With RPBE molecular dynamics, we obtain for one impact of a neutral 5 eV O atom on fluorinated monoclinic HfO2(-111), with 18.3 F per nm² (incident along the normal, on a line that passes 1.14 Å from F 1.0 Å above the top and 1.30 Å from Hf 0.5 Å below the top, slab at 0 K) (remark: not checked against measurements; the slab relaxed to another structure in this functional; one trajectory, not a mean) a maximum depth d_max of O below the topmost host atom (negative above it) of 0.01 Å and a peak recoil energy among slab atoms of 0.92 eV.